## vacancy on the Si site with added H near the Si₂N₂O/Si(001) interface, 3.5 Å from interface 1 on the Si side
DFT-HSE06 results
remark: one site in one model; not checked against measurements
energy released on binding a free H atom, with the defect in charge state -2 both before and after: 3.26 eV
energy gained on binding a free hydrogen atom when the Fermi level lies at the conduction band minimum of silicon: 3.26 eV

## Na+Sc co-substituted ZnO in the zinc blende structure (cation site fractions: Na 8.33%, Sc 8.33%), no applied stress, one SQS realization with cell contents Zn₄₀Na₄Sc₄O₄₈
r2SCAN+rVV10 results
Q_Bader(Zn), mean: 1.27 e
Q_Bader(Sc), mean: 2.01 e
Q_Bader(Na), mean: 0.85 e
Q_Bader(O), mean: -1.30 e